First-principles data

- AgHg₂InSe₄ (I4̄2m, #121): r²SCAN+rVV10 density 6.89 g/cm³, energy above competing phases 13 meV/atom, cohesive energy 2.63 eV/atom